DFT results

We ran r2SCAN + SOC + Boltzmann transport with a constant relaxation time on Sn2Y (#63) (r2SCAN cell and atomic positions, with b > a > c) (remark: the same calculation in r2SCAN missed its lab check on Hall coefficients for a constant mean free path; the mean Hall coefficient's sign depends on the scattering that is assumed) and found that its ordinary weak-field Hall coefficient at 295 K (negative if electron-like) (field along a) is -1.05 ×10⁻¹⁰ m³/C, its ordinary weak-field Hall coefficient at 295 K (negative if electron-like) (field along b) is -0.656 ×10⁻¹⁰ m³/C, its ordinary weak-field Hall coefficient at 295 K (negative if electron-like) (field along c) is -0.788 ×10⁻¹⁰ m³/C and its ordinary weak-field Hall coefficient at 295 K (negative if electron-like) (averaged over directions) is -0.832 ×10⁻¹⁰ m³/C.
We ran HSE06-D3(BJ)//r2SCAN+rVV10 on the etch reaction LaF3(s) + 3 HCl(g) → LaCl3(g) + 3 HF(g) of bulk solid LaF3 (P-3c1) (remark: only r2SCAN+rVV10 has a lab check's verdict) and found that its overall reaction energy per atom removed is 4.36 eV.
When the reaction 2 TaBr5(g) + 11 Al(CH3)3(g) → Ta2Al(s) + 10 Al(CH3)2Br(g) + 13 CH3(g) is calculated with ωB97M-V with measured sublimation enthalpies and rev-vdW-DF2's formation energy of the solid (remark: this method missed its lab check), the reaction enthalpy at 298 K is 16.10 eV.
We ran r2SCAN+rVV10 on a C atom (bonded to 3 H and N; one of 6 alike) of intact adsorbed ZrCp(NMe2)3 on Rh(111) (clean surface) (areal coverage of 1.01 per square nanometer) and found that its shortest bond length C-H is 1.09 Å, its longest bond length C-H is 1.11 Å, its bond length C-N is 1.46 Å and its height above the adsorbate-free surface's top heavy atom is 2.7 Å.
We ran DFT (r2SCAN) on a Zn atom (bonded to 5 O; to 4 O without the defect; 2.50 Å from the defect) at an O vacancy holding two H (charge +2; as one H on metal and a hydroxyl; the missing O was bonded to 4 Zn; nearest metals Zn at 2.0 Å, Zn at 2.3 Å, Zn at 2.3 Å, Zn at 2.3 Å and Zn at 3.5 Å) in amorphous In-Ga-Zn-O (In:Ga:Zn = 1:1:4) (remark: such values missed their lab check; a learned potential made the glass) and found that its quadrupole coupling C_Q of ⁶⁷Zn is -13.3 MHz and its field-gradient asymmetry η is 0.55.
When the reaction H2* → 2 H* on Ru(0001) precovered with 2.0 tmm per nm² (1.02 nm² cell, tmm: trimethylenemethane) is calculated with rev-vdW-DF2, the H-H distance in the transition state (breaking bond) is 1.11 Å, the magnitude of the transition state's imaginary frequency (rigid slab) is 620 cm-1 and the net Bader charge on the adsorbate in the transition state is -0.14 e.
When a Ga atom (bonded to 4 O; 3.81 Å from the defect) at interstitial H (charge +1; as a hydroxyl; nearest metals Ga at 2.4 Å, Ga at 2.5 Å, Ga at 2.5 Å, Ga at 2.6 Å and Zn at 2.8 Å) in low-density amorphous InGaZnO4 (5.24 g/cm³) is calculated with DFT (r2SCAN) (remark: not checked against measurements; a learned potential made the glass; without the cell's charged background, about 0.2 eV higher per unit of positive charge; with the core hole its sign may differ), the initial-state Ga 1s binding-energy shift (relative to its element's mean in the defect-free film) is 0.08 eV and the initial-state Ga 1s binding-energy shift (relative to the same atom without the defect) is 0.03 eV.
We ran DFT (r2SCAN) on the nitrogen self-interstitial paired with an aluminum-for-gallium substitution in α-gallium mononitride (in the q = -1 charge state) (remark: such values missed their lab check, which had only other elements) and found that its initial-state Ga 2p binding-energy shift from the perfect crystal (one atom 3.7 Å from the defect's centre) is -0.31 eV.